Crystal, Symmetry, System, Method, Remark, Result
P4PdSi3, I-42m, -, B1WC, -, calculated maximum bandgap in the neighbourhood of the Fermi energy 1.121 eV; calculated electronic gap between occupied and empty levels 1.121 eV
CuSc6Te2, P-62m, -, SCAN, -, density of states N(E) averaged over approximately EF ± 0.4 eV 1.029 states/eV per atom
O6PbReSrZn, I-4, -, SevenNet-l3i5 (machine-learned potential), -, highest zone-center phonon frequency of the computed cell 753.1 cm⁻¹; mixing energy relative to Sr2ZnReO6 and Pb2ZnReO6 in the I4/m structure 3.614 meV/atom
AgLa2Si, P2_1/m, "V_Ag× center, calculated in a cell of 32 atoms", r²SCAN+SOC, -, density of states N(E) averaged over approximately EF ± 0.4 eV 0.922 states/eV per atom
SrTe3, P-42_1m, -, PBEsol, -, harmonic mean of the directional hole effective masses 0.681 m_0; polycrystalline shear modulus in the Voigt-Reuss-Hill approximation 21.42 GPa; Hill-averaged Young's modulus 53.69 GPa; C11 53.57 GPa; C12 32.35 GPa
Cu4Pd, C2/m, -, PBEsol, doubtful: it relaxed to a cell whose proportions differ from the given one's by over 8%, C33 212.3 GPa; C44 84.38 GPa; VRH Poisson's ratio 0.358; longitudinal acoustic velocity (polycrystalline average) 5.005 km/s; transverse sound velocity vt of the polycrystalline aggregate 2.353 km/s; Debye characteristic temperature from elastic data 344.1 K
InPd6Sb, P-6m2, -, rev-vdW-DF2, -, density of states N(E) averaged over approximately EF ± 0.4 eV 0.464 states/eV per atom
Ga2ScSe6Y3, Cm, -, PBEsol, -, V/N 23.1 Å³ per atom
Ag4CaIn2Mg, C2/m, -, PBEsol, -, V/N 19.7 Å³ per atom
Cu2GaMn, Fm-3m, "Co_Mn center, 1 out of 8", PBEsol+DMFT, -, maximum long-time d-shell magnetic moment in the paramagnetic phase 3.380 μ_B; largest instantaneous d-shell magnetic moment 3.540 μ_B
L12 Rh3Ta, -, -, PET-OMAD-S (machine-learned potential), -, ΔHf -0.63 eV atom⁻¹
Li2MnO6Te(100), C2, film thickness 9.5 Å, HISS, -, maximum site-projected spin moment 2.762 μ_B
B2Ru, -, "(110) film, approximately 7 Å thick, with P on the outermost B sites", vdW-DF-C09, -, density of states N(E) averaged over approximately EF ± 0.2 eV 0.462 states/eV per atom
Hf4N7Zr3, C2/m, "V_N× center (site 4 of 4), 42-atom cell, μi = μi(pure element)", N12, doubtful: it includes the strain energy of another functional's geometry, E_f 3.06 eV
AlAs2In5P4, Pm, "Cd_Al center, 1 out of 4", PBEsol, -, substitution energy E_sub 1.43 eV
CoFe2(11-20), P-6m2, film thickness 3.6 Å, PET-OMat-S (machine-learned potential), -, γ_surf 2.43 J m-2
FeIrB, Fdd2, "(010) surface, 9.7 Å film", PBEsol, -, γ_surf 2.23 J m-2
AuBa2O6Y, Fm-3m, "V_Y× center, 40-atom cell, μi = μi(pure element)", PBEsol, -, E_f 12.24 eV
Pd4RhSc5, P4/mmm, -, SevenNet-0 (machine-learned potential), -, B0 119 GPa
BaMo3Te3, P63/m, -, PBEsol, -, density of states N(E) averaged over approximately EF ± 0.4 eV 0.553 states/eV per atom; polycrystalline shear modulus in the Voigt-Reuss-Hill approximation 32.37 GPa; Hill-averaged Young's modulus 81.55 GPa; C11 72.49 GPa; C12 35.11 GPa; C13 35.26 GPa
Ag2Se(001), Pnma, film thickness 13.8 Å, LDA, -, CBM depth below vacuum 5.41 eV
GdKO3Pd, C2/m, "Pd_i× center, calculated in a cell of 36 atoms", PBEsol, -, largest displacement magnitude among host-lattice atoms 0.766 Å
Ti3Rh, Cmcm, "Nb substituting for Ti (site 1 of 2), 1 in 24", PBEsol, -, substitution energy E_sub 0.07 eV
V6AlSn, Pm-3, "In substituting for Al, 1 in 4", SOGGA, doubtful: it includes the strain energy of another functional's geometry, substitution energy E_sub 0.79 eV
GeO6WZn, P-31c, -, SevenNet-0 (machine-learned potential), -, V/N 10.6 Å³ per atom
Ti5C4O, Immm, "(010) surface, 8.5 Å film", BEEF-vdW, -, work function φ 3.79 eV
MgS7SeZn7, P3m1, "V_Zn× center (site 2 of 7), 48-atom cell, μi = μi(pure element)", r2SCAN, -, E_f 4.42 eV
AgNi3PdSn, R3m, -, PBEsol, -, V/N 13.9 Å³ per atom
BiO2Sc2, I4/mmm, -, HSE06, -, V/N 17.1 Å³ per atom
TiVSn2S8, C2/m, "neutral Sn interstitial, 24-atom cell", PBEsol, -, density of states N(E) averaged over approximately EF ± 0.4 eV 0.389 states/eV per atom; degree of spin polarisation around EF 26.10 %; total spin moment per cell 3.028 μ_B; maximum site-projected spin moment 1.066 μ_B
Cs2KNaAu2As2, Pm, -, r2SCAN, doubtful: the cell and its end members may not have kept one structure, mixing energy relative to K3NaAu2As2 and Cs3NaAu2As2 in the Pm structure 17.47 meV/atom
Sn4Ge4SeS3Te4, Cm, -, HSE06, doubtful: it includes the strain energy of another functional's geometry, mixing energy relative to SnGeSTe and SnGeSeTe in the Pm structure 2.681 meV/atom